Q: What does r2SCAN give for Hg1 S3 Te2 Zn4 in R3m?
A: The effective mass of electrons is 0.12 m_e.

Q: What does PBEsol give for S2 Se1 Sr3 in P-3m1 (remark: doubtful: it relaxed to a cell whose proportions differ from the given one's by over 8%)?
A: The effective mass of electrons is 0.39 m_e.